Pt2AlCrO8 (space group Immm, no. 71)
functional: r²SCAN
Vzz(Al): 0.94 ×10²¹ V/m²
electric field gradient asymmetry η at the aluminum nucleus: 0.89
Al quadrupolar coupling magnitude: 3.34 MHz
highest NQR transition frequency for Al: 0.898 MHz
Vzz(Cr): -6.56 ×10²¹ V/m²
electric field gradient asymmetry η at the chromium nucleus: 0.34

C12H12Cl2GaN (space group P21, no. 4)
functional: r2SCAN+rVV10
Vzz(N): -6.74 ×10²¹ V/m²
electric field gradient asymmetry η at the nitrogen nucleus: 0.05
N quadrupolar coupling magnitude: 3.33 MHz
highest NQR transition frequency for N: 2.54 MHz
Vzz(Ga): -13.5 ×10²¹ V/m²
electric field gradient asymmetry η at the gallium nucleus: 0.37

BaCuVTe3 (space group Cmcm, no. 63)
functional: r2SCAN+rVV10
Vzz(Ba): -0.22 ×10²¹ V/m²
electric field gradient asymmetry η at the barium nucleus: 0.45
Ba quadrupolar coupling magnitude: 1.26 MHz
highest NQR transition frequency for Ba: 0.653 MHz
Vzz(Cu): -1.44 ×10²¹ V/m²
electric field gradient asymmetry η at the copper nucleus: 0.92

Rb3Bi3ZrS8 (space group R-3m, no. 166)
functional: r2SCAN+rVV10
Vzz(Rb): -6.18 ×10²¹ V/m²
electric field gradient asymmetry η at the rubidium nucleus: 0.25
Rb quadrupolar coupling magnitude: 20.0 MHz
highest NQR transition frequency for Rb: 10.1 MHz
Vzz(Bi): -4.62 ×10²¹ V/m²
electric field gradient asymmetry η at the bismuth nucleus: 0.70

Zr4NiRu3 (space group Pmmm, no. 47)
functional: r²SCAN
Vzz(Ni): -2.64 ×10²¹ V/m²
electric field gradient asymmetry η at the nickel nucleus: 0.08
Ni quadrupolar coupling magnitude: 10.3 MHz
highest NQR transition frequency for Ni: 5.17 MHz

LaYCu2As4 (space group P4mm, no. 99)
functional: r²SCAN
Vzz(Y): 0.67 ×10²¹ V/m²
electric field gradient asymmetry η at the yttrium nucleus: 0.00
Vzz(Cu): 0.86 ×10²¹ V/m²
electric field gradient asymmetry η at the copper nucleus: 0.74
Cu quadrupolar coupling magnitude: 4.57 MHz
highest NQR transition frequency for Cu: 2.48 MHz

K2LaPaSe4 (space group P2/m)
functional: r2SCAN+rVV10
Vzz(La): 3.76 ×10²¹ V/m²
electric field gradient asymmetry η at the lanthanum nucleus: 0.33
La quadrupolar coupling magnitude: 18.7 MHz
highest NQR transition frequency for La: 3.97 MHz

ScPd8Sb2 (space group Immm, no. 71)
functional: r²SCAN
Vzz(Sc): 0.12 ×10²¹ V/m²
electric field gradient asymmetry η at the scandium nucleus: 0.15
Sc quadrupolar coupling magnitude: 0.663 MHz
highest NQR transition frequency for Sc: 0.142 MHz
Vzz(Sb): 4.15 ×10²¹ V/m²
electric field gradient asymmetry η at the antimony nucleus: 0.68

TbAl2 (space group Fd-3m)
functional: r²SCAN
Vzz(Tb): 0.00 ×10²¹ V/m²
Vzz(Al): 1.22 ×10²¹ V/m²
electric field gradient asymmetry η at the aluminum nucleus: 0.00
Al quadrupolar coupling magnitude: 4.34 MHz
highest NQR transition frequency for Al: 1.30 MHz

Ba2TiPoO6 (space group Fm-3m)
functional: r²SCAN
Vzz(Ba): 0.00 ×10²¹ V/m²
Vzz(Ti): 0.00 ×10²¹ V/m²
Vzz(Po): 0.00 ×10²¹ V/m²
Vzz(O): 4.66 ×10²¹ V/m²
electric field gradient asymmetry η at the oxygen nucleus: 0.00
O quadrupolar coupling magnitude: 2.88 MHz

Ti2Nb4C3As3 (space group C2/c, no. 15)
functional: r²SCAN
Vzz(Ti): -0.21 ×10²¹ V/m²
electric field gradient asymmetry η at the titanium nucleus: 0.15
Ti quadrupolar coupling magnitude: 1.26 MHz
highest NQR transition frequency for Ti: 0.269 MHz

RbAgNpCl6 (space group P-31c)
functional: r2SCAN+U
Vzz(Cl): -4.88 ×10²¹ V/m²
electric field gradient asymmetry η at the chlorine nucleus: 0.63
Cl quadrupolar coupling magnitude: 9.64 MHz
highest NQR transition frequency for Cl: 5.13 MHz

Rb6O(PO4)Cl (space group F-43m)
functional: r²SCAN
Vzz(Rb): 9.69 ×10²¹ V/m²
electric field gradient asymmetry η at the rubidium nucleus: 0.79
Rb quadrupolar coupling magnitude: 31.3 MHz
highest NQR transition frequency for Rb: 17.2 MHz
Vzz(P): 0.00 ×10²¹ V/m²
Vzz(Cl): 0.00 ×10²¹ V/m²

BaPt2SnSb (space group P21/m, no. 11)
functional: r²SCAN
Vzz(Sb): -19.9 ×10²¹ V/m²
electric field gradient asymmetry η at the antimony nucleus: 0.32
Sb quadrupolar coupling magnitude: 261 MHz
highest NQR transition frequency for Sb: 76.7 MHz

TbPd2Ge2 (space group I4/mmm, no. 139)
functional: r²SCAN
Vzz(Pd): 1.84 ×10²¹ V/m²
electric field gradient asymmetry η at the palladium nucleus: 0.00
Pd quadrupolar coupling magnitude: 29.4 MHz
highest NQR transition frequency for Pd: 8.83 MHz
Vzz(Ge): 4.56 ×10²¹ V/m²
electric field gradient asymmetry η at the germanium nucleus: 0.00

Ca2Ir2P (space group C2/c, no. 15)
functional: r²SCAN
Vzz(Ca): 5.11 ×10²¹ V/m²
electric field gradient asymmetry η at the calcium nucleus: 0.74
Ca quadrupolar coupling magnitude: 5.04 MHz
highest NQR transition frequency for Ca: 1.02 MHz
Vzz(P): -3.00 ×10²¹ V/m²
electric field gradient asymmetry η at the phosphorus nucleus: 0.33

CuZnSn2As4 (space group I-4, no. 82)
functional: r2SCAN+rVV10
Vzz(Cu): 0.25 ×10²¹ V/m²
electric field gradient asymmetry η at the copper nucleus: 0.00
Cu quadrupolar coupling magnitude: 1.31 MHz
highest NQR transition frequency for Cu: 0.655 MHz
Vzz(Zn): -0.37 ×10²¹ V/m²
electric field gradient asymmetry η at the zinc nucleus: 0.00

Mn2FeSnN (space group P4/mmm, no. 123)
functional: r²SCAN
Vzz(Sn): 5.60 ×10²¹ V/m²
electric field gradient asymmetry η at the tin nucleus: 0.45
Vzz(N): -0.65 ×10²¹ V/m²
electric field gradient asymmetry η at the nitrogen nucleus: 0.50
N quadrupolar coupling magnitude: 0.321 MHz
highest NQR transition frequency for N: 0.280 MHz

SrRhZn3 (space group P4/nmm)
functional: r²SCAN
Vzz(Sr): 4.50 ×10²¹ V/m²
electric field gradient asymmetry η at the strontium nucleus: 0.00
Sr quadrupolar coupling magnitude: 33.2 MHz
highest NQR transition frequency for Sr: 5.53 MHz
Vzz(Rh): -4.29 ×10²¹ V/m²
electric field gradient asymmetry η at the rhodium nucleus: 0.00

Pt2InSe3 (space group P-3m1, no. 164)
functional: r²SCAN
Vzz(In): -5.56 ×10²¹ V/m²
electric field gradient asymmetry η at the indium nucleus: 0.00
In quadrupolar coupling magnitude: 104 MHz
highest NQR transition frequency for In: 17.3 MHz
Vzz(Se): -7.64 ×10²¹ V/m²
electric field gradient asymmetry η at the selenium nucleus: 0.56

RbNa2BS3 (space group Pmmn, no. 59)
functional: r2SCAN+rVV10
Vzz(Rb): -5.39 ×10²¹ V/m²
electric field gradient asymmetry η at the rubidium nucleus: 0.02
Rb quadrupolar coupling magnitude: 17.4 MHz
highest NQR transition frequency for Rb: 8.69 MHz
Vzz(Na): 0.75 ×10²¹ V/m²
electric field gradient asymmetry η at the sodium nucleus: 0.03

Sr2MnO3S (space group P4/nmm, no. 129)
functional: r²SCAN
Vzz(Mn): -2.62 ×10²¹ V/m²
electric field gradient asymmetry η at the manganese nucleus: 0.25
Mn quadrupolar coupling magnitude: 20.9 MHz
highest NQR transition frequency for Mn: 6.19 MHz
Vzz(S): 9.00 ×10²¹ V/m²
electric field gradient asymmetry η at the sulfur nucleus: 0.04

YTi2Rh4Al (space group R-3m, no. 166)
functional: r²SCAN
Vzz(Y): 0.27 ×10²¹ V/m²
electric field gradient asymmetry η at the yttrium nucleus: 0.00
Vzz(Ti): 2.99 ×10²¹ V/m²
electric field gradient asymmetry η at the titanium nucleus: 0.00
Ti quadrupolar coupling magnitude: 17.8 MHz
highest NQR transition frequency for Ti: 3.82 MHz

Y5AgAl4 (space group P4/mmm, no. 123)
functional: r²SCAN
Vzz(Ag): -1.45 ×10²¹ V/m²
electric field gradient asymmetry η at the silver nucleus: 0.00

CaLaAgTeSe2 (space group Cmcm, no. 63)
functional: r2SCAN+rVV10
Vzz(La): 5.63 ×10²¹ V/m²
electric field gradient asymmetry η at the lanthanum nucleus: 0.21
La quadrupolar coupling magnitude: 28.0 MHz
highest NQR transition frequency for La: 5.98 MHz
Vzz(Te): -14.1 ×10²¹ V/m²
electric field gradient asymmetry η at the tellurium nucleus: 0.34

RbSb(PO4)2 (space group P-3, no. 147)
functional: r²SCAN
Vzz(Rb): 5.51 ×10²¹ V/m²
electric field gradient asymmetry η at the rubidium nucleus: 0.00
Rb quadrupolar coupling magnitude: 17.8 MHz
highest NQR transition frequency for Rb: 8.89 MHz
Vzz(Sb): -0.83 ×10²¹ V/m²
electric field gradient asymmetry η at the antimony nucleus: 0.00

In2O(TeO3)2 (space group C2/c, no. 15)
functional: r²SCAN
Vzz(In): 8.94 ×10²¹ V/m²
electric field gradient asymmetry η at the indium nucleus: 0.26
In quadrupolar coupling magnitude: 167 MHz
highest NQR transition frequency for In: 27.7 MHz
Vzz(Te): -48.2 ×10²¹ V/m²
electric field gradient asymmetry η at the tellurium nucleus: 0.19

Y2RuGeSi (space group C2/m)
functional: r²SCAN
Vzz(Ru): -5.77 ×10²¹ V/m²
electric field gradient asymmetry η at the ruthenium nucleus: 0.92
Ru quadrupolar coupling magnitude: 64.2 MHz
highest NQR transition frequency for Ru: 17.2 MHz
Vzz(Ge): 8.15 ×10²¹ V/m²
electric field gradient asymmetry η at the germanium nucleus: 0.95

Rb2KAsO4 (space group I-42m, no. 121)
functional: r²SCAN
Vzz(O): 12.0 ×10²¹ V/m²
electric field gradient asymmetry η at the oxygen nucleus: 0.16
O quadrupolar coupling magnitude: 7.43 MHz
highest NQR transition frequency for O: 2.22 MHz

AgCoInF6 (space group P-31c, no. 163)
functional: r2SCAN+U
Vzz(Ag): 0.135 ×10²¹ V/m²
electric field gradient asymmetry η at the silver nucleus: 0.00
Vzz(Co): 9.57 ×10²¹ V/m²
electric field gradient asymmetry η at the cobalt nucleus: 0.00
Co quadrupolar coupling magnitude: 97.2 MHz
highest NQR transition frequency for Co: 20.8 MHz

Mg2Ag8In (space group Imm2, no. 44)
functional: r²SCAN
Vzz(Mg): 1.19 ×10²¹ V/m²
electric field gradient asymmetry η at the magnesium nucleus: 0.60
Mg quadrupolar coupling magnitude: 5.71 MHz
highest NQR transition frequency for Mg: 1.61 MHz
Vzz(In): 5.40 ×10²¹ V/m²
electric field gradient asymmetry η at the indium nucleus: 0.99

NiC2O4 (space group P21/c)
functional: r2SCAN+U
Vzz(Ni): -7.41 ×10²¹ V/m²
electric field gradient asymmetry η at the nickel nucleus: 0.62
Ni quadrupolar coupling magnitude: 29.0 MHz
highest NQR transition frequency for Ni: 15.4 MHz
Vzz(C): 3.92 ×10²¹ V/m²
electric field gradient asymmetry η at the carbon nucleus: 0.36